Simulation summary

With HISS, we obtain for Nb4RuAlN2 (P-6m2, no. 187) a calculated band gap of 0.0 eV.
Calculations on MoCo5 (P-62m, no. 189) with r²SCAN (remark: doubtful) yield a formation energy of 0.1 eV per atom.
With HSE06, we obtain for SrLaPt2Zn2 (P-3m1, no. 164) a calculated band gap of 0.0 eV.
With HSE06+BSE, we obtain for ZrGeO4 (I41/amd, no. 141) (biaxially strained by +1% in the (001) plane) a refractive index at 589 nm with excitons of 2.104.
Calculations on Ag3VSe4 (P-43m) with GGA-PBEsol yield a volume of 28 Å³ per atom.
Calculations on SOBr2 (P21/m, no. 11) with HSE06+D3(BJ) yield a bulk modulus of 8 GPa.
With PET-OMat-S (machine-learned potential), we obtain for PdZn2 (P-3m1, no. 164) a formation energy of -0.3 eV per atom.
Calculations on TiNb2Si2C5 (R3m, no. 160) with HSE06 yield a density of states within about 0.2 eV of the Fermi level of 0.280 states/eV per atom.
As measured, unstrained Ni3Ge (ordered Cu3Au type, Pm-3m) has a = 3.57 Å. With r²SCAN, we obtain for L12 Ni3Ge (biaxially strained by -1.5% in the (111) plane) a lattice constant a of 3.510 Å, a density of 9.551 g/cm³, a mean distance to the nearest neighbour of 2.460 Å, a shortest distance from Ni to its first shell of neighbours of 2.460 Å, a longest distance from Ni to its first shell of neighbours of 2.504 Å and a strain normal to the (111) plane of 1.094 %.
Calculations on LuAlWO6 (P312) with r²SCAN yield an electron effective mass of 1.20 electron masses.
With TPSS, we obtain for Rb2MgC2O6 (R-3m) a calculated band gap of 4.4 eV.
With r²SCAN, we obtain for AlNbO4 (I-4m2, no. 119) (biaxially strained by +2% in the (001) plane) a strain normal to the (001) plane of -2.062 %.